[PBEsol] LaPd2Ga (space group R-3m): elastic Debye temperature = 234.2 K
[SevenNet-0 (machine-learned potential)] monoclinic Ta-Zn-Ga-Al compound Ta₆ZnGa₂Al₃ (space group C2, #5): elastic Debye temperature = 225.7 K
[PBEsol] rhombohedral PbMgSeTe (space group R3m, #160): elastic Debye temperature = 218.0 K
[PBEsol] Cs3AgBr4 (space group Pm-3m): elastic Debye temperature = 117.3 K
[HSE06] ZrMgSi (space group P-6m2): elastic Debye temperature = 435.5 K
[PET-OMat-S (machine-learned potential)] monoclinic ordered Ga₀.₂₅Al₀.₇₅P₀.₂₅Sb₀.₇₅ (space group Cm, #8): elastic Debye temperature = 300.5 K
[PBEsol] NaAuS2 (space group C2/m): elastic Debye temperature = 189.1 K
[r2SCAN] AlTaO4 (space group P2/c): elastic Debye temperature = 598.9 K